Simulation summary

| Crystal | System | Method | Remark | log10 of the ratio of the uptake rate on Mo(110) to that on SiO2 at 250 °C |
|---|---|---|---|---|
| pristine Mo(110) compared to a-SiO2 with a surface OH density of 4.1 per nm² | initial uptake of MoO2Cl2 after the inhibitor (dimethylamino)trimethylsilane (100 Pa; a full layer wherever it stays), precursor at 10 Pa | transition-state theory on rev-vdW-DF2//r2SCAN+rVV10 (no better than guessing on published processes) | this method missed its lab check on sticking probabilities; first steps on ideal surfaces, not a film's selectivity; one patch of a glass that a learned potential made; the slab has a lower form; this approach missed its lab check on selectivity; uptake on Mo(110) may be too high | 14.7 |